- H-transfer step from adsorbed CH<sub>2</sub>CCH(CH<sub>2</sub>)O to the Rh(100) surface, CH<sub>2</sub>CCH(CH<sub>2</sub>)O* → CH<sub>2</sub>CH(O)CCH* + H*: harmonic transition-state theory on rev-vdW-DF2 (remark: this method missed its lab check on barriers) log10 of the forward rate constant in s⁻¹ (200 °C) 11.3, log10 of the forward rate constant in s⁻¹ (300 °C) 11.6, log10 of the forward rate constant in s⁻¹ (400 °C) 11.8, log10 of the backward rate constant in s⁻¹ (300 °C, per site at unit coverages) 7.0
- ligand-loss step Al(dmap)I2* → AlI<sub>2</sub>* + dmap* on the Al-terminated (100) facet of NiAl, dmap: 1-dimethylamino-2-propoxide: harmonic transition-state theory on r2SCAN+rVV10//rev-vdW-DF2 (remark: the same calculation in rev-vdW-DF2 missed its lab check on barriers; close to its periodic image, so may depend on the cell's size) log10 of the forward rate constant in s⁻¹ (200 °C) 4.8, log10 of the forward rate constant in s⁻¹ (300 °C) 6.3, log10 of the forward rate constant in s⁻¹ (400 °C) 7.3, log10 of the reaction probability per collision from the gas (300 °C) 0.0
- loss of one H atom from adsorbed CH<sub>3</sub>NCH<sub>2</sub> to the surface, forming CH<sub>2</sub>NCH<sub>2</sub>* and H*, on Al-terminated Ni<sub>2</sub>Al<sub>3</sub>(10-11): harmonic transition-state theory on r2SCAN+rVV10//rev-vdW-DF2 (remark: the same calculation in rev-vdW-DF2 missed its lab check on barriers) log10 of the forward rate constant in s⁻¹ (200 °C) 5.9, log10 of the forward rate constant in s⁻¹ (300 °C) 7.1, log10 of the forward rate constant in s⁻¹ (400 °C) 8.0, log10 of the backward rate constant in s⁻¹ (300 °C, per site at unit coverages) 8.3, log10 of the reaction probability per collision from the gas (300 °C) 0.0
- the reaction HfBr2* + H* → HfBr* + HBr* on Si-terminated HfSi(210) (axes b < c < a): harmonic transition-state theory on r2SCAN+rVV10//rev-vdW-DF2 (remark: the same calculation in rev-vdW-DF2 missed its lab check on barriers; the saddle is mainly another motion than the bond's breaking) log10 of the forward rate constant in s⁻¹ (200 °C, per site at unit coverages) -16.8, log10 of the forward rate constant in s⁻¹ (300 °C, per site at unit coverages) -11.4, log10 of the forward rate constant in s⁻¹ (400 °C, per site at unit coverages) -7.6, log10 of the backward rate constant in s⁻¹ (300 °C, per site at unit coverages) 11.7
- loss of one H atom from adsorbed CH<sub>3</sub>CHCH<sub>2</sub> to the surface, forming CH<sub>3</sub>CHCH* and H*, on Si-terminated Mo<sub>5</sub>Si<sub>3</sub>(110): harmonic transition-state theory on rev-vdW-DF2 (remark: this method missed its lab check on barriers) log10 of the forward rate constant in s⁻¹ (200 °C) 6.2, log10 of the forward rate constant in s⁻¹ (300 °C) 7.3, log10 of the forward rate constant in s⁻¹ (400 °C) 8.1, log10 of the backward rate constant in s⁻¹ (300 °C, per site at unit coverages) 7.0, log10 of the reaction probability per collision from the gas (300 °C) 0.0
- Si<sub>2</sub>Cl<sub>6</sub>(ads) → 2 SiCl<sub>3</sub>(ads) on TaSi<sub>2</sub>(10-12) (Si-terminated) with a preadsorbed Br coverage of 6.5 nm⁻², slab area 1.53 × 10⁻¹⁴ cm² per cell: harmonic transition-state theory on optB88-vdW//rev-vdW-DF2 (remark: the same calculation in rev-vdW-DF2 missed its lab check on clean surfaces' barriers; the surface itself rearranges; the layer rearranges into a higher form than its reference, and a lower one may exist; may be too fast, as any rise to the separated fragments isn't counted; further bonds break past the saddle) log10 of the forward rate constant in s⁻¹ (200 °C) -20.9, log10 of the forward rate constant in s⁻¹ (300 °C) -15.0, log10 of the forward rate constant in s⁻¹ (400 °C) -10.8, log10 of the reaction probability per collision from the gas (300 °C, if the layer doesn't block it) -26.9
- the reaction N2H4* → 2 NH2* on Ru(10-15) precovered with 1.2 dmbd per nm², 1.69 nm² cell, dmbd: 2,3-dimethylbutadiene: harmonic transition-state theory on r2SCAN+rVV10//rev-vdW-DF2 (remark: the same calculation in rev-vdW-DF2 missed its lab check on clean surfaces' barriers) log10 of the forward rate constant in s⁻¹ (200 °C) 8.4, log10 of the forward rate constant in s⁻¹ (300 °C) 9.4, log10 of the forward rate constant in s⁻¹ (400 °C) 10.0, log10 of the backward rate constant in s⁻¹ (300 °C, per site at unit coverages) -15.4
- reaction Ti(CH3CH(CH3)O)2* + H* → Ti(CH3CH(CH3)O)* + CH3CH(CH3)OH* on Si/Ti-terminated Ti5Si3(0001): harmonic transition-state theory on rev-vdW-DF2 (remark: this method missed its lab check on barriers; the program warned about an electronic state) log10 of the forward rate constant in s⁻¹ (200 °C, per site at unit coverages) -19.7, log10 of the forward rate constant in s⁻¹ (300 °C, per site at unit coverages) -13.8, log10 of the forward rate constant in s⁻¹ (400 °C, per site at unit coverages) -9.7, log10 of the backward rate constant in s⁻¹ (300 °C, per site at unit coverages) 8.1
- H<sub>2</sub>O* → OH* + H* on Ir(211) at a MeCp precoverage of 1.6 nm⁻², slab area 1.82 × 10⁻¹⁴ cm² per cell: harmonic transition-state theory on RPBE//rev-vdW-DF2 log10 of the forward rate constant in s⁻¹ (200 °C) 8.4, log10 of the forward rate constant in s⁻¹ (300 °C) 9.2, log10 of the forward rate constant in s⁻¹ (400 °C) 9.7, log10 of the backward rate constant in s⁻¹ (300 °C, per site at unit coverages) 3.0
- elementary step H<sub>2</sub>* → 2 H* on the Al-terminated (100) surface of RuAl bearing 14.9 preadsorbed Al per nm², slab area 1.07 × 10⁻¹⁴ cm² per cell: harmonic transition-state theory on RPBE//rev-vdW-DF2 (remark: the layer is metastable) log10 of the forward rate constant in s⁻¹ (200 °C) 2.8, log10 of the forward rate constant in s⁻¹ (300 °C) 4.0, log10 of the forward rate constant in s⁻¹ (400 °C) 4.8, log10 of the backward rate constant in s⁻¹ (300 °C, per site at unit coverages) 5.8, log10 of the reaction probability per collision from the gas (300 °C) -8.0
- SiH<sub>2</sub>I<sub>2</sub>* → SiHI<sub>2</sub>* + H* on Si-terminated C54-TiSi<sub>2</sub>(111) (8.8 preadsorbed Si/nm²), slab area 1.36 × 10⁻¹⁴ cm² per cell: harmonic transition-state theory on RPBE//rev-vdW-DF2 (remark: the reactant is unbound in this method, so this means little) log10 of the forward rate constant in s⁻¹ (200 °C) 3.1, log10 of the forward rate constant in s⁻¹ (300 °C) 4.8, log10 of the forward rate constant in s⁻¹ (400 °C) 6.0
- the reaction Rh(CH2CHCH2)(CO)2* → Rh(CO)2* + CH2CHCH2* on Al/Rh-terminated RhAl(110) precovered with 15.8 Rh per nm², 1.01 nm² cell: harmonic transition-state theory on r2SCAN+rVV10//rev-vdW-DF2 (remark: the same calculation in rev-vdW-DF2 missed its lab check on clean surfaces' barriers; it may split as it lands; the saddle is mainly another motion than the bond's breaking; may be too fast, as any rise to the separated fragments isn't counted) log10 of the forward rate constant in s⁻¹ (200 °C) -1.0, log10 of the forward rate constant in s⁻¹ (300 °C) 1.3, log10 of the forward rate constant in s⁻¹ (400 °C) 3.0